Calculations on the (110) surface of Al2CTe (I-42d) with r²SCAN+rVV10 yield a surface energy of 1.31 J/m².

Calculations on the (010) surface of LiNdSn2O6 (Pmc2_1) with r2SCAN meta-GGA yield a surface energy of 1.54 J/m².